DFT results

trigonal AlY2InN4 (P3m1), (0001) plane strained biaxially by -1%; DFT (LDA); hole effective mass (harmonic mean over directions): 0.459 m_e
trigonal GaYN2 (P3m1); DFT (PBEsol); hole effective mass (harmonic mean over directions): 0.464 m_e
tetragonal ZrHf3O8 (P-4m2); GLLB-SC (remark: doubtful); hole effective mass (harmonic mean over directions): 1.544 m_e
rhodochrosite (MnCO3); LDA+U; hole effective mass (harmonic mean over directions): 2.090 m_e; maximum site-projected spin moment: 4.609 μ_B [experiment: ordered moment = 5 μB (calcite, for Mn)]
monoclinic AlGa3O6 (Cm); PBE+D3; hole effective mass (harmonic mean over directions): 3.397 m_e
tetragonal NbAlO4 (P-4m2); DFT (PBE) (remark: doubtful); hole effective mass (harmonic mean over directions): 1.068 m_e
WMoS3Te (P3m1), +1.5% shear strain between [1-100] and [0001]; PBE+D3(BJ); hole effective mass (harmonic mean over directions): 0.848 m_e; elastic strain energy: 0.298 meV per atom; shear stress σ_s: 0.351 GPa
RbNaAu6S4 (Cm); DFT (PBE); hole effective mass (harmonic mean over directions): 1.885 m_e